DFT results

Task: estimate the PBEsol result for SbGa3N2As2 in P3m1.
Answer: ΔH_f -0.07 eV per atom

Q: What does r²SCAN give for TiAg₂ in P6/mmm, #191?
A: The ΔH_f is 0.11 eV per atom.

Q: What does HSE06 give for ordered Sc₂In₀.₅Al₀.₂₅Ga₀.₂₅ in Imm2, #44?
A: The ΔH_f is -0.45 eV per atom.

Q: What does r²SCAN give for CaMn₂Sn₂ in I4/mmm, #139?
A: The ΔH_f is -0.35 eV per atom.

Q: What does r²SCAN give for W3GeSi2 in P4/mmm?
A: The ΔH_f is 0.31 eV per atom.

Q: What does LDA give for Ti₄Cr in I4/m, #87 (remark: doubtful: it includes the strain energy of another functional's geometry)?
A: The ΔH_f is 0.04 eV per atom.

Task: estimate the mBEEF result for Mg₃HfZr₂Ni₆ in Immm, #71.
Answer: ΔH_f -0.39 eV per atom

Q: What does HSE06+D3(BJ) give for InGaTe₂S in Cm, #8?
A: The ΔH_f is -0.46 eV per atom.

Q: What does PET-OMAD-S+D3(BJ) (machine-learned potential) give for GaAl₂NP₂ in Imm2, #44?
A: The ΔH_f is -0.57 eV per atom.

Task: estimate the r²SCAN result for CsGeSb in P3m1, #156.
Answer: ΔH_f -0.32 eV per atom

Task: estimate the r²SCAN result for Fr₂AsIBr₄ in I4mm, #107.
Answer: ΔH_f -1.34 eV per atom

Task: estimate the rev-vdW-DF2 result for ScZr₄TiSi₄ in P4/m, #83 (remark: doubtful: it includes the strain energy of another functional's geometry).
Answer: ΔH_f -0.85 eV per atom

Task: estimate the MACE-MPA-0 (machine-learned potential) result for Ca₄AsSbO in I4mm, #107.
Answer: ΔH_f -1.72 eV per atom

Task: estimate the PBEsol result for Li₂GeO₃ in Cc, #9.
Answer: ΔH_f -1.99 eV per atom

Q: What does HSE06 give for AgAlCl₄ in I-4, #82?
A: The ΔH_f is -1.34 eV per atom.

Task: estimate the rVV10 result for Cu2SnGeAs4 in I-4 (remark: doubtful: it includes the strain energy of another functional's geometry).
Answer: ΔH_f 0.04 eV per atom

Task: estimate the MS-PBEl result for LaNi in R-3m, #166.
Answer: ΔH_f -0.26 eV per atom
In experiments on LaNi (Cmcm), the formation enthalpy is -49.6 kJ/mol (298 K, high temperature calorimetry).

Task: estimate the SCAN result for B7P2Bi3Sb2 in R3m (remark: doubtful: it includes the strain energy of another functional's geometry).
Answer: ΔH_f 0.50 eV per atom

Task: estimate the BLYP result for Li₂MgBr₄ in Cmmm, #65 (remark: doubtful: it includes the strain energy of another functional's geometry).
Answer: ΔH_f -1.64 eV per atom

Task: estimate the r2SCAN+D4 result for NaAuS in Cmcm, #63 (remark: doubtful: it includes the strain energy of another functional's geometry).
Answer: ΔH_f -0.77 eV per atom

Task: estimate the PBEsol result for ordered GaP₀.₆Sb₀.₄ in I-4m2, #119.
Answer: ΔH_f -0.22 eV per atom

Q: What does AM05 give for Mg₆NPAs₂ in Fm-3m, #225 (remark: doubtful: it includes the strain energy of another functional's geometry)?
A: The ΔH_f is -0.54 eV per atom.

Q: What does PBEsol give for Y₂SbSe in P4/mmm, #123?
A: The ΔH_f is -1.53 eV per atom.

Q: What does PBEsol give for YHfNi in P4/nmm, #129?
A: The ΔH_f is -0.32 eV per atom.